We ran PBEsol+D3 on MgPb2S2Se (I4/mmm) and found that its directionally averaged hole effective mass (harmonic mean) is 0.364 mₑ.
We ran DFT-LDA on yttrium(III) selenide (P2_1/m) and found that its directionally averaged hole effective mass (harmonic mean) is 0.651 mₑ.
When beryllium mercury sulfide (BeHg3S4) (I-42m) is calculated with GGA-PBEsol, the directionally averaged hole effective mass (harmonic mean) is 0.163 mₑ, the Hill shear modulus is 23.01 GPa, the E_Hill is 62.04 GPa, the single-crystal elastic constant C11 is 87.79 GPa and the single-crystal elastic constant C12 is 58.91 GPa.
When strontium hafnium fluoride (SrHfF6) (R-3m) is calculated with rev-vdW-DF2 (remark: doubtful), the directionally averaged hole effective mass (harmonic mean) is 2.871 mₑ.
When lutetium titanate (C2/m) is calculated with AM05, the directionally averaged hole effective mass (harmonic mean) is 1.256 mₑ.
When Al2PBi (I-42d) is calculated with HLE17, the directionally averaged hole effective mass (harmonic mean) is 0.251 mₑ.
When rubidium potassium copper antimonide (RbK4CuSb2) (R-3m) is calculated with GGA-PBEsol, the directionally averaged hole effective mass (harmonic mean) is 0.846 mₑ, the Hill shear modulus is 5.28 GPa, the E_Hill is 14.35 GPa, the single-crystal elastic constant C11 is 32.73 GPa and the single-crystal elastic constant C12 is 12.48 GPa.
When ordered LuAl0.5Ga0.5N2 (C2/m) is calculated with GGA-PBEsol, the directionally averaged hole effective mass (harmonic mean) is 0.441 mₑ, the Hill shear modulus is 99.17 GPa, the E_Hill is 256.4 GPa, the Poisson's ratio from the Hill-averaged bulk and shear moduli is 0.292 and the longitudinal wave velocity of the polycrystalline aggregate is 5.965 km/s.
When niobium vanadium iron antimonide (NbV3Fe4Sb4) (P-43m) is calculated with r²SCAN, the directionally averaged hole effective mass (harmonic mean) is 0.955 mₑ, the highest Gamma-point phonon wavenumber of the calculated cell is 347.3 1/cm and the enthalpy of mixing ΔH_mix from the F-43m end members NbFeSb and VFeSb is 11.47 meV atom⁻¹.
We ran DFT-LDA on Pb2Zn2S3Te (Pm) and found that its directionally averaged hole effective mass (harmonic mean) is 0.859 mₑ.
We ran PBEsol+D3(BJ) on ordered Cs0.5K0.5Li2As0.5P0.5 (Pmm2) (remark: doubtful) and found that its directionally averaged hole effective mass (harmonic mean) is 0.474 mₑ.
We ran GGA-PBEsol on Sb4O7 (P-1) and found that its directionally averaged hole effective mass (harmonic mean) is 1.624 mₑ, its Hill shear modulus is 38.35 GPa, its E_Hill is 92.26 GPa, its Poisson's ratio from the Hill-averaged bulk and shear moduli is 0.203 and its longitudinal wave velocity of the polycrystalline aggregate is 4.072 km/s.